Rb<sub>3</sub>KIn<sub>4</sub>Sb<sub>4</sub>H<sub>4</sub> [R3m] / HSE06 / energy of mixing from KInSbH and RbInSbH in the R3m structure: 0.326 meV/atom
ordered Rb0.5K0.5InSbH [Pm, monoclinic] / PBEsol+D3(BJ) (remark: doubtful: it includes the strain energy of another functional's geometry) / energy of mixing from KInSbH and RbInSbH in the R3m structure: 0.198 meV/atom